## sulfur-containing Σ = 3 (110) twist boundary in body-centred cubic Mo, substituting for Mo, 1.19 solute atoms per nm²
r²SCAN results
closest S-Mo approach: 2.51 Å
Bader charge on the sulfur solute: -1.10 e
expansion normal to the boundary relative to the clean boundary: -0.04 Å